Simulation summary

Formula & Space group & System & Method & Remark & Result \\
\hline
amorphous Ga-Zn oxide (Ga:Zn = 1:1) & - & O atom (neighbours Ga at 1.88 Å (which has 4 O), Zn at 1.91 Å (4 O), Zn at 1.94 Å (4 O), Zn at 2.35 Å (4 O); 2.41 Å from the defect) at interstitial H (charge -1; as H on metal; nearest metals Zn at 1.7 Å, Ga at 1.8 Å, Zn at 2.6 Å, Ga at 2.7 Å and Zn at 2.7 Å) & r²SCAN & not checked against measurements; a learned potential made the glass; usually not the lowest form at this charge; without the cell's charged background, about 0.2 eV higher per unit of positive charge; with the core hole its sign may differ & O 1s BE shift (initial state only) vs. mean O BE of the defect-free film -0.32 eV; initial-state ΔBE(O 1s) vs. the same atom without the defect -0.98 eV \\
monolayer ZrSSe on monolayer GaSe, S-Zr-Se from the bottom, in AbbA CaB stacking & - & atomic planes listed from the bottom, A/B/C for anions, layers strained to share one in-plane unit cell & HSE06 on r2SCAN+rVV10 geometries & not checked against measurements & theoretical E$_{gap}$ 1.26 eV \\
otherwise clean Si(111)-2×2 with adatoms & - & band of the Si-H stretch of SiH bonded to four Si (one mode per cell) at the reacting site before the step H* + H* → H2(g) (at an adatom and the nearest rest atom (Si-H and Ge-H)), slab model with a cell area of 1.5 nm² & PBEsol & - & ω$_{harm}$ 2051 cm⁻¹ \\
tetragonal (P4mm) BaTiO$_3$(001) sandwiched between short-circuited Cr(001) electrodes & - & 17 cation layers, TiO$_2$-terminated, bcc Cr strained to match the film, abrupt interfaces, single domain & PBEsol in Quantum ESPRESSO on r2SCAN+rVV10 geometries & not checked against measurements; sensitive to spin; carriers spilled into the film in r2SCAN+rVV10, so barriers and fields reflect a pinned band edge, not the interface & out-of-plane electric field in the film (negative when opposite to the polarization) -1.8 MV/cm \\
Al(C$_2$H$_5$)$_3$ on Al-terminated Al$_3$Ti(110) with 7.1 preadsorbed CH$_3$ per nm² & - & periodic surface cell of 1.4 square nanometres & RPBE//rev-vdW-DF2 & the layer has a lower arrangement that the search missed; the search may have missed a lower arrangement of the layer; the layer is metastable; a rough estimate, and no saddle; the path's top lies elsewhere & E$_{pen}$ through the adlayer (relative to the gas phase) 3.34 eV \\
near-interfacial O_i defect in the SiO$_2$-on-4H-SiC(11$\bar{2}$0) structure & - & 0.6 Å deep in a-SiO$_2$ from interface 1, 2 Si bonded in charge state +2, 2 Si bonded in charge state -2, E$_F$ = VBM of 4H-SiC, O$_2$-molecule chemical potential & HISS & one site in one model; the defect moves or rebonds away from this site; not checked against measurements & formation energy (q = +2) -4.30 eV; formation energy (q = +1) -2.92 eV; formation energy (q = 0) -1.73 eV \\
GaP & - & V$_\text{P}$–Mg$_\text{Ga}$ center, charge +1, spin 1/2, about C3v symmetry, nucleus: P with 4 Ga at 2.32 to 2.39 Å, 2.32 Å from the atom with the most spin, mean of 3 alike & PBEsol on HSE06 geometries & this charge is never the stable one; the isotropic part lacks core polarization; in a test radical the isotropic part was over 25% off the all-electron value & ³¹P Fermi contact hyperfine constant 1.37 MHz; anisotropic part of the ³¹P hyperfine tensor, (A∥ − a$_{iso}$)/2 6.19 MHz \\
ZrSi$_2$ & Cmcm, No. 63 & migration of the Ta interstitial, lattice parameters ordered b > a > c & RPBE on r2SCAN geometries & not checked against measurements & energy barrier for migration parallel to [100] 1.95 eV; migration barrier within the (010) plane 2.00 eV; upper bound on the 3D migration barrier 4.78 eV; solution energy at the highest saddle point, relative to bulk Ta 4.60 eV \\
the reaction SiH3CH3* → CH3* + SiH3* on Si-terminated hexagonal MoSi2(10-11) & - & - & harmonic transition-state theory on RPBE//rev-vdW-DF2 & - & log10(k$_{rev}$/s⁻¹) at 300 °C, per site at unit coverages -7.7; log10 of the reaction probability per gas-surface collision at 300 °C -21.7 \\
Ti(C$_6$H$_6$)$_2$* → Ti(C$_6$H$_6$)* + C$_6$H$_6$* on Si/Ti-terminated Ti$_5$Si$_3$(0001) & - & - & harmonic transition-state theory on optB88-vdW//rev-vdW-DF2 & the same calculation in rev-vdW-DF2 missed its lab check on barriers & log10(k$_f$/s⁻¹) at 200 °C 5.9; log10(k$_f$/s⁻¹) at 300 °C 7.2; log10(k$_f$/s⁻¹) at 400 °C 8.1; log10 of the reaction probability per gas-surface collision at 300 °C 0.0 \\
gaseous ZnMe(Me-amd) & - & name: (N,N'-dimethylacetamidinato)(methyl)zinc & binary-encounter-Bethe (BEB) theory on G0W0 levels//ωB97X-D3(BJ) & not checked against measurements & 50 eV total electron ionisation (EI) cross-section 19.9 Å²; 70 eV total electron ionisation (EI) cross-section 21.4 Å²; 100 eV total electron ionisation (EI) cross-section 21.2 Å²; 200 eV total electron ionisation (EI) cross-section 17.6 Å²; 500 eV total electron ionisation (EI) cross-section 10.9 Å²; 1000 eV total electron ionisation (EI) cross-section 6.77 Å² \\
fluorinated (001)-oriented m-HfO$_2$ slab with 7.6 bridge-bonded F atoms per nm² & - & N atom (bonded to N, and to Hf of the surface) of intact adsorbed N2, coverage 0.95 × 10¹⁴ cm⁻² & r2SCAN on r2SCAN+rVV10 geometries & one of several forms of this termination; the surface is metastable, as it has a lower form; less sure, as electrons probably drifted into a level that the hole pulls down & q$_{Bader}$(N) with the core hole (hole charge included) -0.64 e; core-hole-induced increase in the adsorbate's Bader electron count (overestimates CT) 0.45 \\
hexagonal La$_2$O$_3$ & P$\bar{3}$m1, No. 164 & Cr$_\text{La}$ center, charge -1, spin 2, about C1 symmetry, nucleus: La with 7 O at 2.34 to 2.80 Å, 4.03 Å from the atom with the most spin & DD-PBE0 on HSE06 geometries & - & spin-up minus spin-down electron count in the atom's Voronoi cell 0.004 electrons \\
amorphous oxide of In and Zn in the atomic ratio 1:2 & - & Zn atom (with a share of the trapped electrons; neighbours O at 2.00, 2.08 and 2.24 Å; nearest metal Zn at 2.44 Å; 1.53 Å from the defect) at an O vacancy (charge 0; the missing O was bonded to 3 Zn; nearest metals Zn at 1.5 Å, Zn at 1.7 Å, Zn at 1.7 Å, Zn at 2.9 Å and Zn at 3.2 Å) & r²SCAN & a learned potential made the glass & number of s electrons gained within the atom's sphere on introducing the defect 0.06 \\
gaseous Zr(vinyl)(NMe2)3 & - & name: tris(dimethylamido)(vinyl)zirconium & PBE0-D3(BJ)//ωB97X-D3(BJ) & not checked against measurements & ionisation energy (vertical) 7.37 eV; adiabatic IP (cation undergoes rearrangement) 6.79 eV \\
the reaction SiH3N(CH3)2* → SiH2N(CH3)2* + H* on Si-terminated CoSi2(111) precovered with 2.7 Me-amd per nm² & - & 1.49 nm² cell, Me-amd: N,N'-dimethylacetamidinate & rev-vdW-DF2 & this method missed its lab check on clean surfaces' barriers; the layer has a lower arrangement that the search missed & transition-state level on the energy profile, with the gas-phase reactant as zero 0.26 eV \\
gas-phase abstraction TaH3Cp2 + CH3 → TaH2Cp2 + CH4 & - & - & transition-state theory with Eckart tunneling on ωB97M-V//ωB97X-D3(BJ) & not checked against measurements; strong spin-orbit coupling is left out & decadic logarithm of the reaction rate constant in cm³ per molecule per second at 100 °C in the high-pressure limit -14.0; decadic logarithm of the reaction rate constant in cm³ per molecule per second at 200 °C in the high-pressure limit -13.7; decadic logarithm of the reaction rate constant in cm³ per molecule per second at 300 °C in the high-pressure limit -13.5; decadic logarithm of the reaction rate constant in cm³ per molecule per second at 400 °C in the high-pressure limit -13.3 \\
hydroxylated α-Al2O3(0001), with 15.3 bridging OH per nm² & - & band of the O-H stretch of weakly hydrogen-bonded OH bonded to two Al (the lower in wavenumber of 2 such; one mode per cell) at the reacting site before the step O-SiMe3* + Al2Me6 → O-Al2Me5* + SiMe4 (earlier: SiMe3(NMe2) binds at O-H and loses NMe2 as HNMe2), 1.4 nm² cell & r2SCAN+rVV10 & not checked against measurements & per-cell infrared absorption intensity for light polarized normal to the surface 13 km/mol \\
4H-SiC & P63mc & F on C's site next to Ga on Si's site, 4H polytype, charge +1, spin 1/2, on the hexagonal site of Si and the quasi-cubic site of C, about C1 symmetry, nucleus: Ga with 3 C at 1.94 to 1.95 Å, part of the defect, 3.44 Å from the atom with the most spin & r2SCAN on HSE06 geometries & this charge is never the stable one; the isotropic part lacks core polarization; in a test radical the isotropic part was over 25% off the all-electron value & Fermi contact term for ⁶⁹Ga 59.4 MHz; Ga-69 dipolar hyperfine constant A$_{dip}$ (A∥ = A$_{iso}$ + 2A_dip) 18.4 MHz \\
extra Ni atom on the Se side of free-standing Janus monolayer WSSe in the 2H phase & - & - & HSE06 & such sites, shapes and spins missed their lab check & net spin magnetic moment (q = +1) 1 μB; nearest-neighbour Ni–Se distance in charge state +1 2.34 angstrom; z(Ni) − z(outer atomic plane), charge state q = +1 1.30 angstrom; Bader charge of Ni for the defect in charge state +1 0.53 e; net spin magnetic moment (q = 0) 0.0 μB; nearest-neighbour Ni–Se distance in charge state 0 2.20 angstrom \\
F-43m ZnTe containing 5.6×10²⁰ cm⁻³ of P_Te defects (3.12% of Te sites) & - & regular array of uncharged dopant atoms, r2SCAN+rVV10-optimized cell of the undoped host, spin-orbit effects omitted & TASK on r2SCAN geometries & not checked against measurements & energy of the L valley above the CBM (undoped) 0.259 eV; change from undoped to doped in the band-edge-referenced energy of the L conduction valley 0.021 eV \\
Mn diffusion along the coincidence interface of Cu(001) with TiN(001) & - & commensurate 13:9 interface supercell, rotated 33.7°, TiN strained 1.5%/1.5% & r²SCAN & this method missed its lab check; an idealized interface & energy penalty for substitutional occupancy by Mn relative to its most stable state there 0.00 eV; energy of the Mn_Cu–V_Cu pair relative to the most stable Mn state there 0.25 eV; Mn interstitial(cy) energy relative to the Mn ground-state configuration there 0.44 eV \\
bare β-Si3N4(0001) & - & C atom (in C5H5Mg; bonded to H and 2 C, and to N of the surface) of reacted MgCp2 (split into C5H5Mg (on N and Si) and C5H5 (on Si)), coverage 0.67 per nm² & HSE06 ΔSCF on r2SCAN+rVV10 geometries & its lab check passed, but had no case like this; the surface is metastable, as it has a lower form; other products may be lower & C 1s binding energy (referenced to the vacuum level of the adsorbate-free surface, calibrated to one measured line) 291.66 eV \\
Si(OH)$_3$-Ge(GeH$_3$)$_3$ + HO$_2$⁻ reaction in aqueous solution (Si–Ge bond oxidation, SiGe cluster model) & - & with 3 extra water molecules treated explicitly, 1 mol L⁻¹ etchant, oxidation via a multistep mechanism & ωB97M-V/C-PCM//B3LYP-D4 & this method missed its lab check; a structure keeps a stray imaginary mode & free energy of the pre-reaction complex with respect to the isolated reactants at 25 °C -23.8 kJ/mol \\
hydroxylated w-ZnO(0001) with a bridging OH coverage of 5.6 nm⁻² & - & C atom (in C2H3O2; bonded to 2 O and C) of the adsorbed product of the step OH* + AcOH → OAc* + H2O, coverage 0.92 × 10¹⁴ cm⁻² & r2SCAN ΔSCF on r2SCAN+rVV10 geometries & not checked against measurements; the slab has an unscreened polarization field; the product may have lower forms & ΔBE_initial-state(C 1s) vs. C bonded to 2 O and C in AcOH(g) -1.47 eV \\
gaseous Rh(iPr-amd)(C2H4) & - & name: (N,N'-diisopropylacetamidinato)(ethylene)rhodium & PBE0-D3(BJ)//ωB97X-D3(BJ) & not checked against measurements & ionisation energy (vertical) 6.50 eV; AIE 6.23 eV; EA_v 0.15 eV; adiabatic electron affinity E$_{ea}$ 0.86 eV; vertical detachment energy (VDE) of the anion 1.51 eV \\
initially bare Mo(211), after adsorbing 8.3 S per nm² & - & removal of one surface atom as Mo(g), 0.97 nm² cell & r2SCAN+rVV10 & not checked against measurements; a rebuilt layer, which a real surface needn't reach; an upper bound; r2SCAN+rVV10's magnetism here may be an artefact & removal energy of the most easily removed site found, with surface species providing any ligands 6.51 eV \\
gas-phase ligand exchange CuI + Al(N(CH3)2)3 → Cu(N(CH3)2) + Al(N(CH3)2)2I & - & - & PBE0-D3(BJ)//ωB97X-D3(BJ) & not checked against measurements & enthalpy of reaction at 298 K 116.6 kJ/mol \\
Pd cluster with 6 atoms on Rh(111) & - & no chemical reaction with the support & r2SCAN+rVV10 & this method missed its lab check; a larger cell may hold a lower, longer shape; the program warned about an electronic state; the slab's magnetism may be an artefact & E(heaped or upright) − E(flat-lying) 1.14 eV \\
reaction Ir(EtCp)(chd)* → Ir(chd)* + (EtCp)* on Ir(211) precovered with 1.6 (EtCp) per nm² & - & 1.82 nm² cell, chd: 1,3-cyclohexadiene & RPBE//rev-vdW-DF2 & the barrier may be far too high, as the path may not begin at the reactant's lowest pose; it binds differently on the clean surface & E$_{TS}$(covered) − E$_{TS}$(clean), both relative to the gas phase 3.95 eV \\
a bilayer of SnSSe (S-Sn-Se from the bottom) on SnS2 in AbC BcA stacking & - & sites lettered from the bottom, anions in capitals, strained to a common lattice & optB86b-vdW & not checked against measurements; sensitive to the choice of valence shells & energy difference ΔE from the AbC AbC configuration 19.79 meV per unit cell; vertical distance between the nearest atomic planes of adjacent layers 3.022 angstrom \\
H$_3$PO$_4$-mediated In–N bond scission in the InN model cluster In(OH)F(H$_2$O)-NHIn(OH)$_2$(H$_2$O) in water & - & 3 additional explicit water molecules, 1 M etchant, pathway in which the metal first binds the incoming group & PBE0-D3(BJ)/SMD//B3LYP-D4 & this method missed its lab check; includes the metal's uptake of water; the metal may hold too few waters; forms with a further bridge, which can be much lower, were left out & free energy of the pre-reaction complex with respect to the isolated reactants at 25 °C -73.2 kJ/mol; activation free energy from the separated reactants to the first transition state (In–O bond formation) at 25 °C -47.2 kJ/mol; Gibbs free energy of the intermediate (bond intact, new non-water ligand on the metal) relative to the separated reactants at 25 °C -85.3 kJ/mol; ΔG(TS2, In–N cleavage + H transfer) vs. separated reactants at 25 °C -12.4 kJ/mol; G$_{rel}$ of the product complex (25 °C, reference: infinitely separated reactants) -103.8 kJ/mol \\